InGaZnO$_{4}$ (amorphous, low density, 4.75 g/cm³), In atom (with a share of the trapped electrons; neighbours O at 2.10, 2.16, 2.18, 2.20 and 2.57 Å; nearest metal In at 3.04 Å; 1.93 Å from the defect) at an O vacancy (charge 0; the missing O was bonded to 3 In; nearest metals In at 1.8 Å, In at 1.9 Å, In at 2.3 Å, Ga at 3.2 Å and Zn at 3.6 Å)
functional: r²SCAN
remark: a learned potential made the glass
sphere-projected s population difference for the same atom (defective minus defect-free): 0.05

OH-terminated amorphous SiO$_{2}$ (4.1 OH nm⁻²), etch step (*O)3SiCl + HF(g) → (*O)2SiClF + *OH (HF breaking the Si-O back bond), Si center with bond distances of 1.61, 1.63 and 1.64 Å to O and 2.01 Å to Cl before reaction, 1.64 Å bond cleaved, 1.45 nm² simulation cell
functional: HSE06-D3(BJ)//r2SCAN+rVV10 with a CCSD(T) cluster correction
remark: not checked against measurements; one patch of a glass that a learned potential made; one site of one small amorphous model; the surface is metastable, as it has a lower form
initial-state adsorption energy E$_{ad}$ (negative for binding): -0.62 eV
ΔE$_{rxn}$ from isolated reactants to product: -1.17 eV

reaction Ru(EtCp)(dmpd)* → Ru(EtCp)* + dmpd* on Ru(0001) precovered with 1.3 dmpd per nm², 1.59 nm² cell, dmpd: 2,4-dimethylpentadienyl
functional: harmonic transition-state theory on rev-vdW-DF2
remark: this method missed its lab check on clean surfaces' barriers; any barrier to entering the layer is left out; only an estimate, as no saddle converged; may be too fast, as any rise to the separated fragments isn't counted
log10 of the reactive sticking coefficient at 300 °C, neglecting site blocking by the layer: -3.9

AlCl3 on the fully Si–F terminated Si(111) surface, non-dissociative adsorption, θ = 0.87 nm⁻²
functional: r2SCAN+rVV10
remark: an idealized termination; some Bader basins are ill defined
adsorbate charge state from Bader charge analysis (net charge, electron gain negative): 0.06 e

amorphous Al2O3 with 7.2 OH per nm², methanesulfonic acid adsorbed, 1.11 nm² cell, gas at 10 Pa
functional: transition-state theory on rev-vdW-DF2//r2SCAN+rVV10
remark: not checked against measurements; one patch of a glass that a learned potential made; the slab has a lower form
base-10 logarithm of the equilibrium fractional coverage of the intact adsorbate at 250 °C, without reactions: -1.7

monoclinic HfO2 [P21/c], Cu on Hf's site, charge 0, spin 1/2, about C1 symmetry, nucleus: O with 3 Hf at 2.06 to 2.16 Å and 1 O at 2.35 Å, 2.35 Å from the atom with the most spin
functional: r2SCAN on HSE06 geometries
remark: a lower, rearranged state exists; in a test radical the isotropic part was over 25% off the all-electron value
isotropic part of the ¹⁷O hyperfine tensor: -44.3 MHz
uniaxial hyperfine constant b of the oxygen-17 nucleus (A∥ = a + 2b): -34.2 MHz